Task: estimate the DFT (PBEsol) result for the (110) surface plane of CrRuCuIn intermetallic in P4mm (6.8 Å film) (remark: not the ground state; doubtful).
Answer: surface energy 1.51 J/m²

Q: What does DFT (PBEsol) give for the (001) surface plane of ZnPt intermetallic in P2$_{1}$3 (9.7 Å film)?
A: The surface energy is 1.48 J/m².

Q: What does DFT (PBE) give for the (110) surface plane of Ru$_{2}$CoSn intermetallic in Fm$\bar{3}$m (4.4 Å film)?
A: The surface energy is 1.44 J/m².

Q: What does DFT (PBEsol) give for a Bi$_{2}$Sb$_{2}$STe$_{5}$(010) slab in Cm (4.3 Å film)?
A: The surface energy is 0.26 J/m².